Computed values

When CaRh2P2 (I4/mmm) is calculated with r²SCAN, the flat-surface absorptance averaged over the solar spectrum is 48 %, the quasi-static Q_LSPR (−ε1/ε2) at 532 nm is 0.00, the power reflection coefficient at 532 nm is 47 % and the visible light transmittance of a film 10 nm thick is 32 %.

When CaY2C6 (I4/mmm) is calculated with PBEsol, the average volume per atom is 13.9 A^3/atom.

When ThZnC (Cmcm) is calculated with r²SCAN, the average volume per atom is 17.7 A^3/atom.

We ran PBEsol against the same mixture on NbNi5Ga4 (P6_3/mmc) (compare: mixture) and found that its formation energy with respect to competing phases (PBEsol) is 15 meV atom⁻¹.

We ran r2SCAN, quasi-harmonic to first order on CaSiP2 (P2_12_12_1) and found that its mean linear thermal expansion coefficient at room temperature from r2SCAN is 8.3 ppm/°C, its average linear thermal expansion coefficient from 300 to 1000 K calculated with r2SCAN is 9.2 ppm/°C, its Grüneisen γ (300 K, r²SCAN) is 0.88, its r2SCAN thermal pressure coefficient at room temperature is 1.45 MPa/K, its αa (300 K, r2SCAN) is 7.7 ppm/°C and its αb (300 K, r2SCAN) is 9.6 ppm/°C.

We ran r²SCAN on Pb2MgF6 (Aea2) and found that its total magnetic moment per atom is 0.00 μB per atom.

When Cs2Li6SeS3 (Cm) is calculated with HSE06, the calculated direct band gap is 4.08 eV.

When PbBi2HgTe4 (R-3m) is calculated with r2SCAN+rVV10, the E_form is -0.25 eV/atom.